## C₁₄H₁₄N₂O₂S in #2
r2SCAN+rVV10 results
effective mass of holes in the [11̄1] direction: 3.2 m0

## Na₂MnZr₂S₆ (sodium manganese zirconium sulfide) in #12
r2SCAN results
hole eff. mass (b direction): 2.8 m0
effective mass of holes normal to the (100) plane: 4.7 m0
hole effective mass along c: 16 m0

## Ca4EuO(BO3)3 in Cm
r2SCAN results
hole effective mass along c: 1.5 m0

## Cs₃Ag₂PdF₉ (cesium silver palladium fluoride) in #164
r2SCAN results
mh* (ab plane): 0.79 m0
hole effective mass along c: 0.54 m0

## KTl₂InBr₄ (potassium thallium indium bromide) in #10
r2SCAN+rVV10 results
m* of holes at 7° from the normal to (100): 0.36 m0
hole effective mass perpendicular to that direction: 0.37 m0

## Fr₃Hg₂F₉ (francium mercury fluoride) in #164
r2SCAN results
mh* (ab plane): 2.3 m0
hole effective mass along c: 23 m0

## Ra2LaMoO6 in C2/m
r2SCAN+U results
effective mass of holes at 5° to the ab-plane normal: 3.6 m0
hole eff. mass (b direction): 5.9 m0
valence-band hole effective mass at an angle of 5° to a: 10 m0

## CsBiBe2Cl8 in R-3
r2SCAN+rVV10 results
mh* (ab plane): 8.8 m0
hole effective mass along c: 5.4 m0